Computed values

Calculations on Ni_i diffusion along the CsCl-type NiAl Σ5 (210)[001] symmetric tilt boundary with PBEsol (remark: not checked against measurements) yield a segregation energy from the same defect in bulk NiAl (negative if bound) of -2.90 eV.